First-principles data

We ran PBEsol on the band of the C-C stretch of CH bonded to two C and Ru (mixed with the bend of CH bonded to two C and Ru; the higher in wavenumber of 2 such; one mode per cell) at the reacting site after the step Ru(chd)(CO)3 → Ru(chd)(CO)2* + CO (chd = 1,3-cyclohexadiene) on β-Si$_3$N$_4$(0001) with 6.0 NH$_2$/nm² and 6.0 NH/nm² (supercell cross-section 1.5 nm²) (remark: the product may have lower forms) and found that its average length of the bonds undergoing the stretching vibration is 1.428 angstrom. When nickel monosilicide (NiSi) in Pnma, orthorhombic (MnP-type, b < a < c, uniaxial strain perpendicular to (010), transverse lattice vectors fixed) is calculated with RPBE (remark: not checked against measurements; not well converged with the k-mesh, so an early peak may not be real; in r2SCAN an instability sets in before the peak), the ideal strength under uniaxial strain (first maximum of the true stress) is 30.8 GPa and the nominal tensile strain at the stress maximum is 33.8 %. When an additional S atom in a-Ti$_{37}$Al$_{27}$C$_{36}$ (in one cell, at the most stable site, with nearby atoms Al 2.29, Ti 2.32, Ti 2.42, Ti 2.48, Ti 2.52, Ti 2.84 Å away) is calculated with r2SCAN (remark: a most stable site has a host atom moved to another place, and a lower one may have been missed; a learned potential made the glass), the q$_{Bader}$(S) is -1.58 e, the approx. partial volume V_S is 21.0 Å³ and the largest shift in a host atom's position (one carbon atom) is 2.23 angstrom. We ran r²SCAN ΔSCF on r²SCAN+rVV10 geometries on a surface O atom (bonded to Al, and to W of the adsorbate; 0.8 Å above the adsorbate-free surface's top heavy atom) beside intact adsorbed WOCl4 on pristine α-Al$_2$O$_3$(0001) (coverage = 0.73/nm2) (remark: its lab check passed, but had no case like this; partly dissociated, with a bond stretched by over 18%; at best metastable, as a reacted form is lower; a bond of the surface opens; less sure, as electrons probably drifted into a level that the hole pulls down) and found that its O 1s binding energy (referenced to the vacuum level of the adsorbate-free surface, calibrated to one measured line) is 537.00 eV, its XPS chemical shift of O 1s from the substrate component is 1.66 eV and its final-state (screening) contribution to the O 1s binding energy shift from the substrate line is -1.06 eV. We ran optB88-vdW//rev-vdW-DF2 on the reaction H2* + O* → OH* + H* on Ru(10-15) precovered with 8.9 O per nm² (1.35 nm² cell) (remark: not checked against measurements; the layer rearranges into a higher form than its reference, and a lower one may exist; the search may have missed a lower arrangement of the layer) and found that its reaction energy E$_{rxn}$, non-interacting separate adsorbates is -0.71 eV. We ran r2SCAN on an In atom (bonded to 6 O at 2.10 to 2.48 Å) in amorphous In-Ga-Zn oxide (In:Ga:Zn = 5:1:3) (defect-free, quenched sample 6) (remark: such values missed their lab check, which had only other elements; a learned potential made the glass) and found that its ¹¹⁵In nuclear quadrupole coupling constant (C_Q) is -127 MHz and its quadrupole asymmetry parameter η is 0.59. We ran ωB97X-D3(BJ) on the gas-phase oxidative addition Ru(C2H5)Cp(CO) + HF → RuH(C2H5)CpF(CO) (remark: a species has a lower, rearranged form; the path may end in a higher isomer of the product) and found that its r(F···H) in the product (cleaved bond) is 3.25 angstrom, its F–H Mayer bond order in the product (broken bond) is 0.00, its interatomic distance R(Ru-F) of the newly created bond in the product is 2.00 angstrom, its BO_Mayer(Ru–F) of the new bond in the product is 0.67, its interatomic distance R(Ru-H) of the newly created bond in the product is 1.56 angstrom and its BO_Mayer(Ru–H) of the new bond in the product is 0.77. We ran r2SCAN on Ga migration by the interstitial mechanism in Ti5Si3 in P63/mcm and found that its Ga magnetic moment in the lowest-energy configuration is 0 μB, its relaxation volume in the lowest-energy state is 15.5 Å³, its shortest Ga–Ti interatomic distance in the most stable configuration is 2.62 angstrom and its shortest Ga–Si interatomic distance in the most stable configuration is 3.00 angstrom. We ran r²SCAN+rVV10 on the ligand transfer F* + SOCl2 → Cl* + SOFCl, which hands Cl to a top Si atom (originally bonded to 3 O and 1 F) on amorphous SiO$_2$ film surface carrying 4.1 fluorine atoms per nm² (1.45 nm^2 surface supercell) (remark: one patch of a glass that a learned potential made; the surface is metastable, as it has a lower form) and found that its QTAIM charge of the reacting Si atom in the transition state is 3.30 e, its QTAIM charge of the reacting F atom in the transition state is -0.71 e, its QTAIM charge of the reacting S atom in the transition state is 1.95 e and its QTAIM charge of the reacting Cl atom in the transition state is -0.61 e. We ran HSE06 on r²SCAN geometries on V-doped SiGe (F-43m, 6.25% of Ge sites substituted, 1.5×10²¹ cm⁻³) (ordered alloy, periodic dopants in charge state q = 0, undoped lattice parameters from r2SCAN, w/o SOC) (remark: not checked against measurements) and found that its calculated bandgap of the undoped material is 1.091 eV. When the reaction AsH2C(CH3)3(g) → AsHC(CH3)3* + H* (dissociative adsorption) at the two atoms of one dimer (bare As and bare As) on clean (001) surface of GaAs in the c(4×4)β structure (site: central dimer of a block, cell area: 1.28 nm²) is calculated with r²SCAN+rVV10, the change in activation energy on including ZPE, with the adsorbed state as the initial state is -0.10 eV, the ZPE correction to the apparent activation barrier, measured from the separated reactants is -0.10 eV and the zero-point correction to E$_{ads}$ before reaction is 0.00 eV. When an O atom (bonded to 3 Ga; 2.71 Å from the defect) at interstitial H (charge -1; as H on metal; nearest metals Ga at 1.6 Å, In at 2.5 Å, Ga at 2.7 Å, Ga at 2.8 Å and In at 3.5 Å) in amorphous indium gallium oxide with an atomic In:Ga ratio of 1:2 is calculated with r2SCAN (remark: not checked against measurements; a learned potential made the glass; usually not the lowest form at this charge; includes a lasting rearrangement of the glass; without the cell's charged background, about 0.2 eV higher per unit of positive charge; with the core hole its sign may differ), the initial-state oxygen 1s core-electron binding energy minus its mean value in the film without defects is -0.47 eV and the O 1s BE shift (initial state only, same atom, defective minus pristine) is -0.07 eV. When a lone Mn adatom at a step of Au(100) whose edge runs along a close-packed row is calculated with transition-state theory on r²SCAN+rVV10 (remark: this method missed its lab check on barriers), the per-path rate constant for hopping along the foot of the step at 25 °C is 11000 s⁻¹, the per-path rate constant for hopping along the foot of the step at 100 °C is 570000 s⁻¹, the per-path rate constant for hopping along the foot of the step at 250 °C is 5.4e+07 s⁻¹ and the per-path rate constant for hopping along the foot of the step at 400 °C is 6.7e+08 s⁻¹. We ran harmonic transition-state theory on r²SCAN+rVV10//rev-vdW-DF2 on the reaction Rh(acac)(cod)* → Rh(acac)* + cod* on Rh(111) precovered with 5.1 O per nm² (1.57 nm² cell, acac: acetylacetonate, cod: 1,5-cyclooctadiene) (remark: the same calculation in rev-vdW-DF2 missed its lab check on clean surfaces' barriers; the barrier may be far too high, as the path may not begin at the reactant's lowest pose; only an estimate, as no saddle converged; the slab's lower magnetic state isn't used; may be too fast, as any rise to the separated fragments isn't counted) and found that its log10 of the forward rate constant in s⁻¹ at 200 °C is -8.2, its log10 of the forward rate constant in s⁻¹ at 300 °C is -4.3 and its log10 of the forward rate constant in s⁻¹ at 400 °C is -1.5. When the recoil ejection of Ga from the surface of bare GaN(10-10) surface (primary knock-on atom Ga, 0.82 Å deeper than the outermost atom, 4 Ga–N bonds to the slab, directed along the normal toward vacuum, 0.99 nm² cell, 0 K) is calculated with r²SCAN molecular dynamics (remark: not checked against measurements), the outward E$_{kin}$ of Ga after escape (estimate for 14.15 eV recoil) is 0.29 eV and the outward E$_{kin}$ of Ga after escape (estimate for 15.17 eV recoil) is 1.82 eV. When a hafnium–oxygen divacancy (VHf–VO) in monoclinic hafnium oxide (at the O site with 3 Hf neighbors (average distance 2.08 Å), spin moment 0 μB in the 0 charge state and 1 μB in the -1 charge state, with the 0 charge state in a metastable structure) is calculated with HISS (remark: a lower electronic state was found; one charge is never the lowest (negative U); the carrier changes its orbital on the way; one vibration describes it poorly; the host also self-traps holes; such barriers missed their lab check, and real ones can be far lower), the classical thermal barrier for hole capture from the 1D configuration-coordinate model, starting charge state -1 is 0.59 eV and the activation barrier for capture of a hole at charge -1, Marcus model is 0.18 eV. When B bound to the N vacancy in molybdenum mononitride (MoN) in Pnma, orthorhombic (B at a site neighboring 6 Mo) is calculated with r2SCAN, the energy quantum of the softest of the three localised boron vibrations with the host held fixed is 75 meV, the B vibrational energy ħω (middle of three modes, frozen host lattice) is 78 meV and the energy of the highest of the three local vibrational modes of B in a frozen host lattice is 91 meV. We ran rev-vdW-DF2//r²SCAN+rVV10 on the reaction BH2* → BH* + H* (decomposition of an adsorbed fragment; the group's H moves to a surface C atom that is bonded to its site) at two bonded surface atoms (C-BH2 and bare C) on diamond(110) otherwise covered with H (slab area 1.07 nm² per cell) (remark: not checked against measurements; other bonds change too; the surface rearranged as it relaxed) and found that its total-energy change on reaction is 0.20 eV. We ran r²SCAN with half a core hole on an O atom (of a hydroxyl; neighbours Ga at 1.86 Å (which has 4 O), Ga at 1.93 Å (4 O); H at 0.997 Å; 1.0 Å from the defect) at interstitial H (charge +1; as a hydroxyl; nearest metals Ga at 2.4 Å, Ga at 2.5 Å, Zn at 2.9 Å, Zn at 3.1 Å and Ga at 3.2 Å) in low-density non-crystalline InGaZnO$_4$ (mass density 5.24 g/cm³) (broadened by 1 eV, energy scale aligned to the experimental peak of ZnO) (remark: not checked against measurements; a learned potential made the glass) and found that its O K-edge XAS peak cross-section (1st of 2 peaks) is 1.82 Mb and its σ$_{abs}$ at O K-edge peak 2 of 2 is 0.67 Mb. When migration of the O atom deeper into ZrSi$_2$ at its Si-terminated (021) surface (axes c < a < b, the most weakly bound atom of an adsorbed layer of 4.9 O atoms/nm² (3 per cell), with the others left on the surface, from its most stable site up to 2.58 Å deep to that 2.58 to 5.16 Å deep) is calculated with BEEF-vdW on rescaled rev-vdW-DF2 geometries (remark: not checked against measurements), the E$_a$ (overall, without ZPE) is 1.24 eV. We ran ωB97M-V/C-PCM//B3LYP-D4 on aqueous Si-Si bond oxidation by H$_2$O$_2$ with added HF in the SiH(OH)$_2$-SiH$_3$ cluster used to model silicon (3 additional explicit water molecules, 1 M preassociated etchant, stepwise oxidation) (remark: this method missed its lab check; in ωB97M-V/SMD it lies below a neighboring minimum, so is no barrier from that side) and found that its Gibbs free energy of the first transition state (Si-O bond formation and H transfer) relative to the separated reactants at 25 °C is 51.6 kJ/mol. When anatase TiO$_2$ co-doped with 1 In on Ti and 1 F on O sites per 16 formula units (lowest-energy ordering found, stress-free Pmm2 structure) is calculated with PBEsol (remark: not checked against measurements), the lowest Γ-point optical phonon frequency (48-atom cell, no LO-TO splitting) is 33 1/cm and the highest optical phonon frequency at q = 0 (48-atom cell, no non-analytical correction) is 827 1/cm. We ran HSE06 ΔSCF on r²SCAN geometries on an In atom (with a share of the trapped electrons; neighbours O at 2.12, 2.13, 2.19 and 2.38 Å; nearest metal In at 2.77 Å; 4.03 Å from the defect) at interstitial H (charge -1; as a hydroxyl; nearest metals In at 2.7 Å, In at 2.8 Å, In at 2.9 Å, In at 3.2 Å and In at 3.7 Å) in In$_2$O$_3$ (amorphous) (remark: not checked against measurements; a learned potential made the glass; metals trap two of the electrons, and in HSE06 such forms are almost never as stable as charge +1; without the cell's charged background, about 0.2 eV higher per unit of positive charge) and found that its core-electron binding energy shift ΔCEBE of In 3d from the In mean in the defect-free film is -0.10 eV. We ran r²SCAN with a full core hole on an O atom (neighbours Ga at 1.82 Å (which has 4 O), Ga at 1.87 Å (4 O), Ga at 1.99 Å (5 O)) in amorphous In-Ga-Zn oxide (In:Ga:Zn = 1:4:1) (defect-free, quenched sample 1, 1 eV broadening, energy scale calibrated to ZnO's measured peak) (remark: such values missed their lab check; a learned potential made the glass) and found that its E$_{onset}$ (O K-edge, σ = 0.25 Mb) is 532.79 eV, its normalized first moment of the O K-edge XAS spectrum over 528–548 eV is 538.93 eV, its energy position of peak 1 of 2 in the O K-edge X-ray absorption near-edge structure is 535.1 eV and its energy of the 2nd of 2 maxima in the oxygen K-edge X-ray absorption spectrum is 539.6 eV. When a complex of Ge on a lattice site and interstitial Cu (Ge$_\text{Si}$–Cu$_\text{i}$) in silicon (Si) (charge 0, spin 1/2, about C2v symmetry, nucleus: Si with 4 Si at 2.36 to 2.39 Å and 1 Cu at 2.71 Å, 2.71 Å from the atom with the most spin) is calculated with HSE06 (remark: probably depends on the cell's size; the isotropic part lacks core polarization), the isotropic hyperfine constant a(²⁹Si) is -25.5 MHz and the axial spin-dipolar term b of the ²⁹Si A-tensor (A∥ = a$_{iso}$ + 2b) is -0.31 MHz. When a Ga atom (bonded to 5 O; 3.26 Å from the defect) at interstitial H (charge +1; as a hydroxyl; nearest metals Ga at 2.5 Å, Ga at 2.6 Å, Ga at 2.6 Å, Ga at 2.7 Å and Ga at 3.3 Å) in amorphous gallium zinc oxide with an atomic Ga:Zn ratio of 5:1 is calculated with r2SCAN (remark: not checked against measurements; a learned potential made the glass; includes a lasting rearrangement of the glass; without the cell's charged background, about 0.2 eV higher per unit of positive charge; with the core hole its sign may differ), the initial-state gallium 1s core-electron binding energy minus its mean value in the film without defects is -0.49 eV and the Ga 1s BE shift (initial state only, same atom, defective minus pristine) is 0.35 eV. We ran r2SCAN on interstitial O near the interfaces of the Hf$_{0.5}$Zr$_{0.5}$O$_2$/SiO$_2$ stack on Si(001) (0.1 Å into the amorphous Hf0.5Zr0.5O2 from interface 2, the first interface of SiO2 with Hf0.5Zr0.5O2, bonded to 1 Si + 2 Zr at charge 0, bonded to 1 Si + 2 Zr at charge -2) (remark: one site in one model; one charge is only metastable; the defect moves or rebonds away from this site; its depth differs with its charge; the same calculation in HSE06 missed its lab check) and found that its (0/-2) charge transition level above the Si VBM is -1.89 eV. We ran PBEsol ΔSCF on r²SCAN+rVV10 geometries on a P atom (bonded to 3 Cl, and to Ir of the surface) of intact adsorbed PCl3 on (111) surface of iridium with 25% of its fcc hollows occupied by oxygen in a 2×2 superstructure (coverage = 0.98/nm2) (remark: not checked against measurements; at best metastable, as a reacted form is lower) and found that its E$_B$(P 2p3/2) + Φ(adsorbate-free surface) − E$_B$(P 2p3/2 of P bonded to 3 Cl in gas-phase PCl$_3$) is -1.78 eV. When interstitial He at the single Shockley stacking fault (4,2) on (0001) in SiC in P63mc (6H polytype, Zhdanov numbers counted towards the Si face, charge 0) is calculated with PBEsol on r²SCAN geometries (remark: not checked against measurements), the E$_{seg}$ to the most favorable site near the fault center (negative = binding) is 0.000 eV. We ran r2SCAN on a complex of substitutional Mg on the B site and a N vacancy (MgB–VN) in boron nitride (BN) in F-43m, cubic (lowest-energy structure taken separately for each charge) (remark: not checked against measurements) and found that its relaxation volume in charge state 0 is 5.9 Å³, its strain derivative of the formation energy in charge state 0 under tensile biaxial strain in the (001) plane is -226 meV/%, its lowest slope of formation energy vs. tensile strain among defect orientations, uniaxial stress along [110], charge 0 is -129 meV/% and its highest slope of formation energy vs. tensile strain among defect orientations, uniaxial stress along [110], charge 0 is -98 meV/%. When a 4-atom Zn cluster on bare β-Mo2N(001) (lowest form found, unreacted with the surface) is calculated with RPBE (remark: the same calculation in r2SCAN+rVV10 missed its lab check; a much lower form may have been missed; a cluster fell apart in this method; the heaped form may be barely stable, or a saddle), the island binding energy per atom with respect to well-separated adatoms (> 0 if bound) is 0.09 eV, the detachment energy of one atom to an isolated adatom is 0.35 eV, the per-atom energy with the bulk metal as zero is -0.17 eV, the per-atom atomization energy of the supported cluster, to free atoms and the bare surface is 0.92 eV and the dissociation energy into adsorbed 2-atom and 2-atom clusters is 1.10 eV. We ran HISS on oxygen interstitial close to the amorphous HfO$_2$/amorphous In$_2$O$_3$ interface (3.4 Å from interface 2 in a-HfO$_2$, coordinated by 3 Hf and 1 O in the 0 charge state and by 3 Hf in the -2 charge state) (remark: one site in one model; a metastable level in HSE06; its depth differs with its charge; the same calculation in HSE06 missed its lab check) and found that its E$_t$ − E$_v$ (-1/-2), a-In$_2$O$_3$ is 2.44 eV.